Relaxed structures from a DFT study of a Ga vacancy near the interface of SiO2 on the polar faces of Al0.25Ga0.75N

They can include metastable forms and reference structures, such as a clean host or a free molecule. Learned potentials proposed many of the starting structures, and made any amorphous part.

A periodic cell (Al40Ga117H12N150O146Si66, charge -1, net moment 2 μB), relaxed in HSE06:
531
Lattice="11.0371 11.4701 0 -11.9201 11.4701 0 0.8757 -0.6175 24.9292" pbc="T T T"
N -2.979 7.163 0.464
N -9.159 8.835 0.456
N -3.388 18.712 0.542
N -6.838 11.077 0.587
N -2.077 4.138 0.689
N 0.222 6.477 0.679
N -6.057 7.918 0.681
Si 4.204 9.184 0.697
N -2.476 15.595 0.675
N 5.783 16.315 0.736
N 2.856 17.157 0.715
N -0.267 17.899 0.723
N 3.308 5.747 0.794
N 0.626 14.797 0.828
N -5.657 16.444 0.783
N -1.116 1.103 0.941
N 1.047 3.388 0.864
N -0.607 9.527 0.893
N -3.659 10.302 0.851
N 7.771 10.304 0.874
N 1.511 11.75 0.866
N -10.042 11.882 0.885
N -1.479 12.549 0.91
N 6.765 13.31 0.883
N -4.662 13.387 0.856
N 3.69 14.06 0.95
N -1.154 21.024 0.866
N -7.757 14.179 0.954
Ga -3.456 5.39 1.233
Ga -1.152 7.69 1.239
N 5.367 8.047 1.183
Ga -7.368 9.311 1.21
N 4.601 10.879 1.166
Ga -3.854 16.89 1.233
Ga -0.298 4.716 1.319
Ga -4.251 8.498 1.296
N 2.629 8.852 1.317
Al -10.416 10.061 1.287
Ga -5.099 11.571 1.327
Ga -8.163 12.345 1.293
Ga -0.74 16.133 1.331
Ga 1.488 18.489 1.265
Ga -1.616 19.17 1.271
Ga 2.82 3.985 1.426
Al 5.03 6.239 1.421
Ga 1.992 7.031 1.42
Ga 7.196 8.49 1.374
Al -1.933 10.807 1.43
Al 0.219 13.043 1.437
Ga -2.855 13.834 1.385
Ga 8.568 13.845 1.411
Ga 2.369 15.402 1.412
Al 4.579 17.624 1.362
Al 0.589 1.653 1.461
Al 1.177 9.976 1.464
Al 9.484 10.826 1.45
Ga 6.401 11.511 1.469
Ga 3.269 12.258 1.479
Ga 5.457 14.598 1.508
Ga -5.973 14.696 1.456
N -3.446 5.435 3.229
N -1.205 7.699 3.226
N -4.314 8.471 3.247
N -7.359 9.223 3.214
N -1.604 19.178 3.247
N 0.675 21.447 3.208
N 0.625 1.637 3.326
N -0.312 4.679 3.276
N 7.241 8.477 3.342
N -2.03 10.776 3.307
N 9.458 10.782 3.327
N -5.133 11.552 3.284
N -8.184 12.32 3.278
N 0.22 13.09 3.31
N -2.911 13.851 3.335
N -0.719 16.142 3.281
N -3.847 16.907 3.25
N 4.574 17.676 3.267
N 1.553 18.475 3.255
N 2.817 3.976 3.375
N 5.013 6.161 3.355
N 1.946 6.941 3.399
N 1.054 9.998 3.358
N 6.373 11.559 3.396
N 3.276 12.33 3.406
N 8.537 13.865 3.354
N -5.981 14.661 3.396
N 5.47 14.659 3.419
N 2.385 15.455 3.35
N 4.141 9.231 3.661
Al 5.486 7.934 3.835
Ga 1.041 3.432 3.938
Ga -2.079 4.202 3.914
Ga 0.15 6.45 3.922
Ga -2.966 7.207 3.887
Al -6.049 7.98 3.852
Al 2.359 8.726 3.885
Ga -0.724 9.481 3.908
Ga -3.815 10.268 3.897
Ga -6.893 11.021 3.898
Ga -9.957 11.797 3.866
Ga -1.574 12.573 3.916
Ga 9.891 12.582 3.933
Ga -4.689 13.337 3.943
Ga -7.771 14.121 3.925
Ga 0.605 14.886 3.938
Ga -2.505 15.662 3.912
Al -5.574 16.423 3.922
Al 5.883 16.436 3.914
Al 2.832 17.211 3.9
Ga -0.249 17.933 3.877
Ga -3.362 18.668 3.924
Al 1.958 20.223 3.876
Ga -1.118 20.961 3.873
Al 3.279 5.713 3.965
Ga 7.696 10.247 3.982
Ga 4.607 11.059 4.016
Ga 1.494 11.785 3.972
Ga 6.789 13.352 4.006
Ga 3.687 14.138 3.992
N -2.961 7.232 5.845
N -6.059 8.016 5.768
N 5.45 7.997 5.805
N -0.723 9.494 5.849
N -9.974 11.804 5.82
N -5.565 16.42 5.829
N 5.888 16.434 5.814
N 2.8 17.217 5.808
N 1.972 20.2 5.808
N -1.133 20.975 5.825
N 0.998 3.435 5.878
N -2.036 4.204 5.869
N 3.246 5.728 5.864
N 0.167 6.431 5.892
N 2.389 8.718 5.865
N -3.853 10.298 5.862
N 7.641 10.304 5.929
N -6.872 11 5.873
N 1.498 11.809 5.895
N -1.587 12.569 5.859
N 9.882 12.574 5.872
N -4.712 13.297 5.89
N 6.758 13.312 5.936
N -7.791 14.107 5.88
N 3.68 14.122 5.923
N 0.566 14.901 5.875
N -2.458 15.668 5.868
N -0.236 17.908 5.857
N -3.368 18.696 5.881
N 4.614 11.023 5.967
Al 1.928 6.959 6.43
Al -7.327 9.247 6.435
Al 4.154 9.228 6.434
Ga -2.926 13.856 6.444
Al 1.498 18.445 6.419
Ga 0.628 21.496 6.446
Ga 0.624 1.617 6.463
Ga 2.79 3.936 6.46
Al -0.295 4.678 6.463
Ga -3.395 5.453 6.513
Ga 5.035 6.227 6.5
Ga -1.187 7.727 6.475
Ga -4.302 8.5 6.484
Ga 7.191 8.485 6.511
Ga 1.05 10.008 6.466
Ga -2.052 10.774 6.452
Ga 9.449 10.774 6.467
Al -5.146 11.55 6.465
Al 6.344 11.556 6.523
Ga -8.21 12.306 6.463
Ga 3.261 12.312 6.52
Ga 0.172 13.091 6.493
Ga 8.552 13.864 6.467
Ga -6.009 14.643 6.479
Ga 5.464 14.659 6.508
Ga 2.34 15.429 6.466
Al -0.725 16.155 6.451
Ga -3.821 16.914 6.522
Ga 4.576 17.712 6.493
Ga -1.597 19.201 6.467
N -0.297 4.647 8.347
N 1.93 6.936 8.341
N -0.73 16.129 8.341
N 1.497 18.426 8.328
N 0.65 1.571 8.412
N 2.812 3.898 8.399
N -1.21 7.76 8.417
N -7.295 9.222 8.354
N 4.192 9.219 8.364
N 1.059 10.085 8.43
N -2.043 10.764 8.389
N 9.45 10.762 8.404
N -5.154 11.571 8.365
N 6.33 11.576 8.414
N -8.245 12.345 8.429
N 0.204 13.048 8.433
N -2.936 13.849 8.369
N 8.54 13.85 8.386
N -6.049 14.688 8.442
N 2.368 15.388 8.399
N -1.63 19.232 8.417
N 0.632 21.554 8.417
N -3.443 5.435 8.47
N 5.074 6.231 8.505
N -4.344 8.475 8.454
N 7.148 8.472 8.481
N 3.23 12.351 8.47
N 5.426 14.697 8.459
N -3.874 16.903 8.48
N 4.623 17.711 8.491
Ga 0.112 6.449 8.927
Ga 2.388 8.751 8.878
Al -7.795 14.137 8.935
Al 3.675 14.147 8.945
Ga -0.316 17.922 8.94
Ga 1.949 20.225 8.908
Ga 1.036 3.38 9.041
Ga -2.063 4.159 9.026
Ga 3.291 5.666 9.02
Ga -3.821 10.275 8.993
Ga 7.667 10.271 9.008
Ga -6.908 11.031 8.998
Ga 4.566 11.023 9.021
Al -9.968 11.831 9.022
Al 1.504 11.826 9.046
Ga -1.614 12.566 8.975
Ga 9.873 12.57 8.973
Ga -4.706 13.373 9.008
Ga 6.772 13.379 9.035
Ga 0.592 14.856 9.047
Ga -2.498 15.626 9.02
Ga 2.842 17.151 9.03
Ga -2.969 7.233 9.102
Al -6.052 8.002 9.142
Al 5.431 7.994 9.145
Ga -0.705 9.528 9.072
Al -5.591 16.413 9.139
Al 5.881 16.421 9.139
Ga -3.397 18.699 9.11
Ga -1.134 20.996 9.072
N 0.152 6.482 10.85
N 2.363 8.676 10.803
N -7.83 14.183 10.779
N 3.638 14.194 10.78
N -2.046 4.104 10.938
N -3.787 10.286 10.912
N 7.696 10.29 10.928
N -1.623 12.58 10.878
N 9.854 12.588 10.877
N -2.484 15.571 10.936
N -0.281 17.95 10.868
N 1.921 20.157 10.852
N 0.99 3.303 10.992
N 3.212 5.712 11.011
N -2.949 7.239 11.041
N -6.945 11.016 10.99
N 4.526 11.012 11.022
N -9.945 11.849 10.976
N 1.534 11.84 10.997
N -4.659 13.379 10.954
N 6.811 13.387 10.981
N 0.551 14.774 10.992
N 2.765 17.191 11.013
Al 1.88 6.945 11.113
N -6.135 8.076 11.138
N 5.348 8.073 11.14
N -0.657 9.571 11.069
N -5.604 16.4 11.108
N 5.869 16.406 11.101
N -3.381 18.709 11.054
N -1.093 21.042 11.075
Al 1.438 18.42 11.166
Ga -8.139 12.444 11.415
Ga 3.337 12.454 11.443
Ga -0.279 4.676 11.523
Ga -10.308 10.045 11.541
Ga -2.048 10.824 11.532
Ga 9.436 10.83 11.517
Ga -5.127 11.584 11.501
Ga 6.348 11.582 11.516
Al -2.899 13.833 11.545
Ga -0.722 16.136 11.532
Al 0.541 1.534 11.557
Ga 2.752 3.888 11.648
Al -7.53 9.335 11.65
Al 3.932 9.31 11.622
Ga 1.175 10.018 11.552
Al 0.102 13.001 11.556
Al 8.578 13.839 11.558
Ga -6.088 14.549 11.576
Ga 5.374 14.556 11.577
Ga -3.321 5.408 11.662
Ga -1.146 7.731 11.723
Ga -4.26 8.54 11.678
Ga 7.219 8.539 11.686
Ga 2.306 15.36 11.654
Ga -3.757 16.874 11.671
Ga -1.586 19.199 11.742
Ga 4.973 6.218 11.806
Ga 4.527 17.689 11.801
O -6.761 13.531 13.049
O 4.63 13.529 13.039
O 2.603 9.632 13.057
O -8.738 9.752 13.105
O 0.224 0.919 13.165
H 2.802 3.797 13.172
O -0.102 5.204 13.247
H -0.95 7.858 13.242
O -0.216 12.43 13.176
O -2.62 13.606 13.24
O 8.884 13.609 13.246
H 2.359 15.273 13.18
O -5.009 11.382 13.269
O 6.504 11.426 13.286
O -0.551 16.61 13.269
H -1.37 19.316 13.261
O -2.79 5.275 13.38
O -3.958 8.918 13.448
O -3.234 16.748 13.393
O 7.522 8.934 13.45
O 4.973 6.137 13.646
O 4.498 17.535 13.633
O -2.41 11.048 13.709
O 9.066 11.054 13.799
Si -1.634 12.557 13.946
Si -3.99 10.415 14.02
Si 7.482 10.421 14.045
Si 9.857 12.555 13.964
Si -1.399 5.294 14.181
Si -1.848 16.707 14.204
Si 4.764 13.844 14.63
O 2.802 19.18 14.646
Si -8.451 9.297 14.685
Si 2.949 9.337 14.659
Si -6.681 13.789 14.653
O 5.907 15.014 14.735
O 3.369 7.802 14.816
O 4.247 10.281 14.764
O -5.522 14.925 14.872
Si 4.187 6.414 15.023
O -7.066 10.038 14.98
Si 3.66 17.84 14.972
O -8.172 14.226 15.109
O -1.284 4.062 15.21
O -1.424 6.612 15.163
O 3.297 14.226 15.196
O -1.774 15.461 15.227
O -1.816 18.004 15.209
O 3.03 5.287 15.262
O 2.521 16.713 15.262
O -0.81 1.513 15.477
O -4.544 10.509 15.546
O 6.815 10.453 15.537
O 5.267 12.611 15.523
O -1.307 12.926 15.484
O -6.31 12.509 15.553
O 1.187 3.297 15.694
O 1.754 9.611 15.715
Si 5.299 11.023 15.74
O 0.706 14.692 15.676
Si 2.729 3.79 15.808
O -9.583 9.588 15.801
O -3.782 5.68 15.867
Si -6.082 10.952 15.876
Si 2.221 15.236 15.853
Si -0.381 3.009 15.992
Si -0.859 14.414 16.009
Si 6.656 15.632 16.034
O -4.143 17.049 15.967
Si -4.775 15.545 16.169
Si -2.58 6.736 16.267
Si -2.96 18.141 16.324
O -6.489 6.592 16.35
O 5.112 6.556 16.389
O -2.918 8.321 16.512
O 8.629 8.272 16.488
O -0.703 9.78 16.566
O -0.985 21.087 16.581
O 7.705 14.581 16.664
O -3.756 14.474 16.82
Si 0.816 9.426 17.039
O 5.474 15.768 17.141
Si 0.532 20.868 17.132
O 4.679 10.702 17.186
Si 9.481 9.41 17.277
Si -2.11 9.472 17.332
O -5.941 15.74 17.278
O 3.072 3.782 17.365
O -6.522 10.65 17.393
O 2.448 15.294 17.434
O 8.663 10.799 17.487
O -0.853 3.12 17.551
O -1.263 14.53 17.584
O -2.07 6.229 17.717
O 0.832 7.911 17.674
O -2.987 10.795 17.671
Si 5.101 17.248 17.672
Si 5.619 5.771 17.754
O -2.445 17.717 17.798
O 0.674 19.422 17.893
Si -2.419 3.037 18.008
Si -2.8 14.458 18.139
O 1.317 10.505 18.163
O -10.097 10.554 18.207
O -4.613 6.311 18.488
O 6.942 6.29 18.599
Si 3.095 4.646 18.706
Si 4.873 11.097 18.73
O 3.918 17.091 18.75
O 1.748 5.55 18.76
O 4.363 5.663 18.763
O -1.643 8.971 18.804
Si 8.002 11.56 18.776
O 8.398 13.108 18.756
Si 2.641 16.093 18.803
O -2.076 20.442 18.793
Si -3.099 5.816 18.897
Si -6.563 11.155 18.929
O 6.426 11.421 18.87
O -2.925 4.204 19.025
Si 1.218 7.055 19.023
Si -3.483 11.573 19.027
O -2.962 13.089 18.959
Si -3.441 17.289 19.006
O 4.051 12.44 19.113
O -7.488 12.483 19.064
O -3.263 15.676 19.111
O 1.367 17.058 19.074
O -5.057 11.584 19.252
Si 0.973 18.616 19.297
O 4.423 9.752 19.527
O 2.48 7.88 19.586
Si -10.308 11.129 19.719
Si 1.176 11.093 19.682
O 3.257 3.496 19.817
O -7.057 9.9 19.846
O 2.02 1.207 19.884
O 1.616 12.634 19.871
O 2.914 14.904 19.862
Si -8.439 13.382 20.045
O 2.243 19.354 19.971
O 0.011 6.872 20.106
Si 9.866 9.931 20.103
O 8.552 10.852 20.126
O 11.104 10.953 20.118
Si 3.082 13.315 20.092
Si -1.564 9.85 20.169
O -0.334 10.888 20.169
O -2.634 6.529 20.259
Si 3.211 9.079 20.344
O -2.871 10.771 20.296
O -0.3 18.591 20.309
O -2.911 17.985 20.361
Si -8.233 9.198 20.72
O 2.135 10.238 20.665
O -9.435 10.283 20.783
Si -1.318 7.116 21.004
Si -1.694 18.755 21.116
O -1.426 8.708 21.279
O -2.029 20.335 21.282
O -7.765 13.34 21.491
O 3.738 13.234 21.572
O 3.698 8.459 21.75
O 5.451 11.234 21.708
O -7.849 8.758 22.241
O -6.031 11.439 22.161
O -1.426 6.444 22.505
Si 4.826 12.509 22.503
Si -6.784 12.775 22.627
O -1.632 18.31 22.68
O 1.441 7.162 22.799
Si 2.818 7.965 23.029
Ga 5.993 10.112 22.961
O 5.437 4.929 23.246
O -5.382 8.671 23.2
O 4.875 15.629 23.232
O 1.197 18.754 23.233
O -0.042 4.257 23.29
O 5.965 13.35 23.276
O -1.002 13.454 23.283
O -0.712 16.016 23.28
O -3.997 17.208 23.278
O -1.316 1.866 23.416
O -2.734 4.041 23.382
O -4.097 6.261 23.384
O 1.345 11.817 23.377
O -5.868 13.828 23.392
O -3.224 14.73 23.443
O 2.267 16.153 23.377
O 1.478 0.805 23.51
O 2.759 4.544 23.459
O -2.774 8.328 23.549
Ga -5.443 10.436 23.521
O 4.229 18.066 23.527
Ga 1.216 5.517 23.622
O 8.352 8.262 23.59
O -1.099 10.269 23.644
O 10.173 10.29 23.636
O 7.553 10.729 23.556
O -3.675 10.907 23.591
Si 2.283 19.855 23.563
Si -2.535 6.746 23.65
O -9.512 9.833 23.722
O 3.961 11.687 23.692
O -7.847 12.095 23.732
Ga 6.54 15.133 23.705
Ga -4.867 15.585 23.662
Ga 0.694 17.058 23.684
Si -2.918 18.23 23.699
Si -1.294 3.421 23.803
Si -5.342 7.247 23.834
O 2.453 9.38 23.809
Si -1.671 14.82 23.768
Si 3.734 16.533 23.842
Ga -0.257 0.513 23.898
Si 4.089 5.302 23.934
O 3.75 6.921 23.852
Ga -0.401 11.918 23.864
O 5.226 8.97 24.047
Si -2.587 9.841 24.016
Si 8.726 9.755 24.039
Si 2.518 10.998 24.037
Si -9.242 11.392 24.058
H 1.534 14.198 24.735
H 1.976 2.782 24.77
H 0.273 8.996 24.802
H 7.587 12.649 24.79
H -3.803 12.828 24.762
H -0.333 20.478 24.776
H 4.657 13.419 24.864
H -6.735 13.658 24.862
